Simulation summary

compound; space group; case; functional; remark; result
Co3NiSi8; C2/m; -; PBEsol; -; "a-axis length 12.48 angstrom; b lattice parameter 3.764 angstrom; c-axis length 6.518 angstrom; ρ_calc 5.070 g cm⁻³; mean nearest-neighbor separation 2.294 angstrom; cell angle beta (conventional cell) 100.1 °"
ScAuAl; F-43m; -; MACE-MPA-0 (machine-learned potential); -; bulk modulus B0 68 GPa
CsRbClI; R3m; -; PBE; -; "elastic constant C33 16.00 GPa; elastic constant C44 7.97 GPa; VRH Poisson's ratio 0.276; vL (polycrystal) 2.337 km/s; transverse elastic wave velocity in the polycrystal 1.299 km/s; elastic-constant Debye temperature TD 118.0 K"
MgF2; P42/mnm; on the lattice of MnF2; r2SCANh; -; theoretical Eg 7.85 eV
Nb2C; P-3m1; +2.25% shear strain between [11-20] and [0001]; PBEsol; -; N(E) within ~0.2 eV of EF 0.460 states/eV per atom
CoRhAl2; P4/mmm; on the lattice of RuRhAl2; PBE; -; "N(E) within ~0.2 eV of EF 0.403 states/eV per atom; average electron speed at the Fermi level 3.492 10⁵ m/s; largest on-site spin moment 0.000 μB"
YSc5N6; C2/m; -; PBE; -; "a-axis length 14.14 angstrom; b lattice parameter 3.245 angstrom; c-axis length 6.496 angstrom; ρ_calc 4.552 g cm⁻³; mean nearest-neighbor separation 2.237 angstrom; cell angle beta (conventional cell) 103.3 °"
GeSSe; -; 2D sheet; PBE; doubtful: the gap is so narrow that the bands may be crossed or inverted; theoretical direct gap Eg,dir 0.702 eV
LuPdIn; P-62m; -; PBEsol; -; N(E) within ~0.2 eV of EF 0.625 states/eV per atom
W2Mo2Se3Te5; Pm; -1.5% biaxial strain in the (001) plane; LDA; -; theoretical Eg 0.00 eV
Ba2TiSnO6; P4/mmm; -1% biaxial strain in the (110) plane; r2SCAN; -; "a-axis length 5.736 angstrom; c-axis length 4.038 angstrom; ρ_calc 6.717 g cm⁻³; mean nearest-neighbor separation 2.162 angstrom; shortest center-to-vertex distance in the Ti coordination polyhedron 1.959 angstrom; longest Ti bond length in the first coordination shell 2.019 angstrom"
TaCo2As12; C2/c; -; PBE; -; "a-axis length 17.80 angstrom; b lattice parameter 6.124 angstrom; c-axis length 11.42 angstrom; cell angle beta (conventional cell) 116.7 °"
ThAu2Al2; P4/nmm; +1.5% biaxial strain in the (110) plane; PET-OMat-S (machine-learned potential); -; atomic volume 20.7 Å^3/atom
Sc3BN4; Pm; at 6 GPa; r2SCAN; -; hole effective mass (harmonic mean over directions) 1.000 m_0
K4CdP2; R-3m; +1.6% uniaxial strain along [11-20]; r2SCAN; doubtful; hole effective mass (harmonic mean over directions) 2.316 m_0
Ti2Sn; P63/mmc; at 2.5 GPa; PBEsol; doubtful; N(E) within ~0.2 eV of EF 0.532 states/eV per atom